First-principles data

formula & symmetry & case & method & remark & result \\
\hline
β-Si₃N₄(0001) with 6.0 OH/nm² and 6.0 NH/nm² & - & band of the O-H stretch of hydrogen-bonded OH bonded to Si (one mode per cell) at the reacting site after the step O-H* + SiMe3(NMe2) → O-SiMe3* + HNMe2, cell area 1.5 nm² & r2SCAN+rVV10 & the product may have lower forms & average length of the stretching bonds 0.975 angstrom; Cartesian IFC between the bonded atoms in the bond direction 42.2 eV/Å²; H···N hydrogen bond distance 1.94 angstrom \\
reactant complex of the gas-phase protolysis Ni(tmeda)Cl2 + CH3CH(CH3)OH → Ni(CH3CH(CH3)O)(tmeda)Cl + HCl & - & triplet; tmeda: tetramethylethylenediamine & ωB97X-D3(BJ) & - & S − S(separated reactants) at 298 K and 1 bar -190.3 J/(mol K); net charge of the first reactant fragment from Hirshfeld population analysis -0.10 e; total spin population on the atoms of the first reactant 1.95 \\
HfO₂(-111) (monoclinic, hydroxylated, terminal OH 2.3/nm², bridging OH 2.3/nm²) & - & band of the antisymmetric C-H stretch of CH2 bonded to two C (mixed with the antisymmetric C-H stretch of CH2 bonded to C and Si; one mode per cell) at the reacting site after the step O-H* + Si(nPr)Cl3 → O-Si(nPr)Cl2* + HCl, cell area 1.3 nm² & GGA-PBEsol & not checked against measurements; the product may have lower forms & out-of-plane IR intensity per cell 0.1 km/mol \\
amorphous ternary oxide containing indium and zinc in a mole ratio of 1 to 3 & - & Zn atom (neighbours O at 1.94 and 1.99 Å; H at 1.59 and 1.74 Å; nearest metal Zn at 2.83 Å; 1.59 Å from the defect) at an O vacancy holding two H (charge 0; as two H on metals; the missing O was bonded to 4 Zn; nearest metals Zn at 1.7 Å, Zn at 2.0 Å, Zn at 2.5 Å, Zn at 3.1 Å and Zn at 3.4 Å) & HSE06 ΔSCF on r2SCAN geometries & not checked against measurements; a learned potential made the glass; includes a lasting rearrangement of the glass & Zn 2p BE shift vs. mean Zn BE of the defect-free film 0.16 eV \\
amorphous oxide with a metal composition of In:Ga:Zn = 5:1:3 & - & O atom (bonded to 2 In and 2 Zn; 3.63 Å from the defect) at interstitial H (charge +1; as a hydroxyl; nearest metals Ga at 2.3 Å, In at 2.5 Å, Ga at 2.8 Å, In at 2.9 Å and Zn at 3.0 Å) & HSE06 on r2SCAN geometries & such values missed their lab check; a learned potential made the glass; includes a lasting rearrangement of the glass & nuclear quadrupole coupling constant C_Q of ¹⁷O 2.85 MHz \\
SiH₃N(CH₃)₂* dissociation to N(CH₃)₂* and SiH₃* on the Si-terminated NiSi₂(111) surface at a precoverage of 8.7 Cl nm⁻² & - & surface cell area 1.15 nm² & optB88-vdW//rev-vdW-DF2 & the same calculation in rev-vdW-DF2 missed its lab check on clean surfaces' barriers; the surface itself rearranges & activation barrier relative to the adsorbed reactant 3.10 eV; E_TS relative to the gas-phase reactant 2.56 eV \\
yttrium-doped HfO₂ in the polar Pca2_1 phase, Y on 6.25% of cation sites with compensating V_O on 1.56% of O sites & - & (001)-oriented film at 0% epitaxial strain, biaxial, one Hf₃₀Y₂O₆₃ special quasirandom structure, uniform switching through the t-phase & GGA-PBEsol & not checked against measurements; the tetragonal structure is no minimum here, so the path may pass by others & ΔE_sw (switching barrier) 65.8 meV per formula unit; energy of the switched state relative to the initial state, with the dopant sites unchanged 15.9 meV per formula unit; half of the polarisation reversal 2P_s along the c-axis 49.5 μC/cm2 \\
reaction NiCp2* → Ni(cyclo[CCHCHCHCH])(Cp)* + H* on Ni-terminated δ-Ni2Si(100) (axes b < a < c) & - & - & harmonic transition-state theory on RPBE//rev-vdW-DF2 & an adsorbate's ring lies on the surface, and has nearly left its metal & log10 of the reverse rate constant in s⁻¹ at 300 °C, per site at unit coverages -8.0 \\
amorphous ternary oxide containing gallium and zinc in a mole ratio of 5 to 1 & - & Ga atom (with a share of the trapped electrons; neighbours O at 1.86, 1.89 and 1.91 Å; nearest metal Ga at 2.40 Å; 1.43 Å from the defect) at an O vacancy with one H 2.2 Å away (charge -1; as H on metal; the missing O was bonded to 2 Ga and 1 Zn; the metals nearest to the vacant site are Ga at 1.4 Å, Ga at 1.6 Å, Zn at 2.4 Å, Ga at 2.7 Å and Zn at 3.1 Å) & r²SCAN & a learned potential made the glass; metals trap two of the electrons & gain ΔN_s in sphere-integrated s-state occupation, referenced to the same atom in the defect-free system 0.08 \\
protonolysis reaction W(CH₃)₆(g) + HCl(g) → W(CH₃)₅Cl(g) + CH₄(g) & - & - & transition-state theory with Eckart tunneling on PBE0-D3(BJ)//ωB97X-D3(BJ) & the same calculation in ωB97M-V missed its lab check on rates & log10(k_∞/cm³ molecule⁻¹ s⁻¹) at 100 °C -18.6; log10(k_∞/cm³ molecule⁻¹ s⁻¹) at 200 °C -17.6; log10(k_∞/cm³ molecule⁻¹ s⁻¹) at 300 °C -16.9; log10(k_∞/cm³ molecule⁻¹ s⁻¹) at 400 °C -16.5 \\
gaseous Sc(OAc)3 & - & name: tris(acetato)scandium & ωB97M-V//ωB97X-D3(BJ) & not checked against measurements & vertical ionization potential 10.84 eV; AIE (cation rearranges) 9.67 eV \\
Sc₂O₃ (bixbyite), (111) surface, no adsorbates & - & ligand transfer O* + Hacac → O-H* + acac*, which hands acac to a top Sc atom (originally bonded to 5 O), 1.67 nm² surface cell & r2SCAN+rVV10 & - & r(O–Sc) for the newly formed bond, product 2.21 angstrom; r(H–O) for the newly formed bond, product 0.97 angstrom \\
Nb_W+P_S complex, two substituents on neighbouring sites, in isolated free-standing monolayer 2H-WS₂ & - & - & r2SCAN+rVV10 & - & thermodynamically stable charge state with the Fermi level at mid-gap -1 e \\
nickel at the (110) twist boundary (Σ3) of bcc molybdenum & - & dopant on Mo site, 4.75 dopant atoms/nm² & PBEsol + Landauer transport & the same calculation in r2SCAN missed its lab check on pure metals' clean boundaries; may not be converged & excess specific resistance relative to the clean boundary 0.007 fΩ m²; AR 0.748 fΩ m²; mean electron reflectivity 47.2 %; G/A (Landauer) 0.6319 ×10¹⁵ S/m² \\
rutile SnO2 & P42/mnm & Co migration by the interstitial mechanism, path: the lowest for long-range travel along one line, charge +3 & r²SCAN & a change of spin could lower the barrier; the supercell may bias an open shell's anisotropy; not checked against measurements & lowest eigenvalue of the saddle-point elastic dipole tensor relative to the orientation-averaged ground state (positive for lattice expansion) 4.6 eV; intermediate principal component of the activation elastic dipole, saddle point minus orientation-averaged ground state (positive if it expands the crystal) 5.2 eV; highest principal value of the activation elastic dipole tensor (saddle point minus orientation-averaged ground state, positive for expansion) 5.2 eV \\
amorphous In-Zn oxide (In:Zn = 5:1) & - & In atom (bonded to 5 O at 2.07 to 2.37 Å), defect-free, quenched sample 4 & HSE06 on r2SCAN geometries & such values missed their lab check, which had only other elements; a learned potential made the glass & ¹¹⁵In quadrupole coupling C_Q (eQV_zz/h) -203 MHz \\
a Si vacancy near the interface of ZrO2/SiO2 on Si(001) & - & 7.2 Å into the Si from interface 1, the upper (001) face of Si against SiO2, at a site bonded to 4 Si, Fermi level at the VBM of Si, against Si & r²SCAN & one site in one model; a nearby site is lower; a lower state of another sort isn't counted; not checked against measurements & formation energy (q = +2) 4.15 eV; formation energy (q = +1) 3.87 eV; formation energy (q = 0) 3.96 eV \\
gaseous Se(NiPr2) & - & name: (diisopropylamido)selenium & ωB97M-V//ωB97X-D3(BJ) & not checked against measurements & EA_ad 1.30 eV \\
amorphous ternary oxide containing indium and gallium in a mole ratio of 1 to 2 & - & O atom (bonded to 2 In and 2 Ga; 3.81 Å from the defect) at interstitial H (charge -1; as a hydroxyl; nearest metals Ga at 2.4 Å, In at 2.8 Å, Ga at 2.9 Å, Ga at 3.1 Å and Ga at 3.4 Å) & LAK on r2SCAN geometries & such values missed their lab check; a learned potential made the glass; metals trap two of the electrons, and in HSE06 such forms are almost never as stable as charge +1 & nuclear quadrupole coupling constant C_Q of ¹⁷O -2.00 MHz \\
clean Cu(100) & - & Cl atom (bonded to 4 Cu of the surface) of adsorbed atomic Cl, surface coverage 0.99 nm⁻² & r2SCAN on r2SCAN+rVV10 geometries & - & ground-state QTAIM charge of Cl -0.57 e; Bader atomic charge q(Cl) in the core-hole final state, hole charge counted -0.06 e; Bader electron gain ΔN of the adsorbate in response to core ionization (overestimates the transferred charge) 0.49 \\
monoclinic ZrO₂ & P2₁/c & pair made of Nb at the Zr position and interstitial O, charge -2, spin 1/2, about C1 symmetry, nucleus: Zr with 8 O at 2.08 to 2.52 Å, 3.39 Å from the atom with the most spin & r2SCAN on HSE06 geometries & hardly checked against measurements for such a metal; the isotropic part is numerically unsure by about 3 MHz; the isotropic part lacks core polarization; in a test radical the isotropic part was over 25% off the all-electron value & ⁹¹Zr isotropic hyperfine coupling constant -11.3 MHz \\
aqueous cleavage of the Si-Si bond of SiF3-SiH2PH2 (a cluster model of phosphorus-doped silicon) by F⁻ & - & plus 3 explicit H2O, etchant conc. 1 M, proceeding associatively & ωB97M-V/SMD//B3LYP-D4 & this method missed its lab check & Gibbs free energy barrier at 25 °C (largest rise from the reactants or any preceding minimum) 67.5 kJ/mol; log10 of the pseudo-first-order Eyring rate constant per bond in s⁻¹ at 25 °C and 1 mol/L etchant 1.0; log_10 of the per-bond second-order Eyring rate constant (M⁻¹ s⁻¹) at 25 °C in the dilute limit 5.1 \\
fluorinated hexagonal wurtzite (P6_3mc) ZnO(10-10) with 11.9 F/nm² & - & ligand transfer F* + HI → I* + HF, which hands I to a top Zn atom (originally bonded to 4 F and 1 O), 1.34 nm² surface cell & r2SCAN+rVV10 & not checked against measurements; the surface is metastable, as it has a lower form & energy of the lowest-energy bound state located relative to the separated reactants -1.56 eV; reaction energy from the deepest bound state found to the separated products 0.67 eV \\
rutile TiO2 & P42/mnm & F on O's site next to Mg on Ti's site, charge 0, spin 1/2, about C1 symmetry, nucleus: Mg with 1 F at 2.01 Å and 5 O at 2.02 to 2.06 Å, part of the defect, 2.06 Å from the atom with the most spin & PBEsol on HSE06 geometries & this charge is never the stable one & ²⁵Mg quadrupolar coupling constant C_Q 4.36 MHz; spin density integrated over the atom's Voronoi cell -0.002 electrons \\
an O vacancy near the interface of amorphous Al2O3 on bixbyite In2O3(001) & - & 4.8 Å into the bixbyite In2O3 from interface 2, at a site bonded to 4 In & HSE06 & one site in one model; not converged with the cell's size; this method missed its lab check & U_eff (q = +1) 0.03 eV \\
the reaction Rh(CH2CHCH2)(CO)2* → Rh(CH2CHCH2)(CO)* + CO* on Si-terminated MnP-type RhSi(011) (axes b < a < c) precovered with 20.2 Rh per nm² & - & 1.58 nm² cell & RPBE//rev-vdW-DF2 & an adsorbed state may be short-lived; it may split as it lands; the surface itself rearranges; the top lies below the separated reactants or products & activation barrier relative to the adsorbed reactant -0.15 eV \\
diffusion of the O vacancy along the Σ13 (510)[001] symmetric tilt grain boundary in rock-salt MgO & - & charge state q = +2 & DD-PBE0 & the same calculation in r2SCAN missed its lab check; no finite-size charge correction & migration energy along [001] 1.51 eV; migration energy along [1-50] 2.35 eV; lowest-direction migration energy relative to bulk -0.71 eV \\
reaction Co(CH3N(CH2)CH2CH2N(CH3)CH3)* → Co* + CH3N(CH2)CH2CH2N(CH3)CH3* on Al/Co-terminated CoAl(110) precovered with 2.2 I per nm² & - & surface cell area 0.91 nm² & optB88-vdW//rev-vdW-DF2 & the same calculation in rev-vdW-DF2 missed its lab check on clean surfaces' barriers; the barrier may be too high, as the path starts above the reactants' lowest state; only an estimate, as no saddle converged & activation barrier relative to the adsorbed reactant 1.61 eV; E_a of the reverse step, with the products adsorbed apart as the reference 1.08 eV \\
Zr-O bond breaking by HF(aq) in ZrO₂ modeled as a Zr(OH)₃-OZr(OH)₃ cluster & - & explicit solvation by 6 further H2O, 1 mol dm⁻³ etchant, mechanism in which the metal first coordinates the new ligand & ωB97M-V/SMD//B3LYP-D4 & this method missed its lab check; includes the metal's uptake of water; the metal may hold too few waters; forms with a further bridge, which can be much lower, were left out & relative Gibbs energy of IM3 (bond unbroken, new non-aqua ligand on the metal center, separated reactants = 0, 25 °C) -101.4 kJ/mol; product-complex free energy at 25 °C, referenced to the free reactants -123.3 kJ/mol \\
Y- and Mo-codoped o-ZrO₂ (Pca2₁), Y at 6.25% and Mo at 3.12% of the cation sublattice & - & fully relaxed, one Zr₂₉Y₂MoO₆₄ special quasirandom structure (SQS), single-domain, x_1 along the long axis and x_3 along P, with P referenced to fluorite & r2SCAN+rVV10 & not checked against measurements & piezoelectric charge constant d33 -3.0 pm/V; piezoelectric charge constant d31 -4.3 pm/V; piezoelectric charge constant d32 -3.4 pm/V; piezoelectric charge constant d15 -3.5 pm/V; piezoelectric charge constant d24 9.2 pm/V; d33,f (clamped film, along c) -5.27 pm/V \\
GaP & - & pair made of N at the P position and a vacant Ga site, charge -1, spin 1, about C3v symmetry, nucleus: P with 4 Ga at 2.36 to 2.37 Å, 3.92 Å from the atom with the most spin, mean of 3 alike & PBEsol on HSE06 geometries & - & spin density integrated over the atom's Voronoi cell 0.034 electrons \\
Cl-covered Nb(110) (3.3 Cl atoms per nm² on the terrace) & - & etch step *NbCl3 + *Cl → NbCl4(g) (the Nb is an adatom, and takes Cl from the terrace), 1.23 nm² surface cell & transition-state theory on r2SCAN+rVV10 & not checked against measurements; a higher saddle may lie on the way; the products lie above the transition state; the saddle may be that of another motion & log10 of the barrier-crossing rate constant in s⁻¹ at 25 °C 4.4; log10 of the barrier-crossing rate constant in s⁻¹ at 250 °C 8.0; log10 of the barrier-crossing rate constant in s⁻¹ at 600 °C 10.0 \\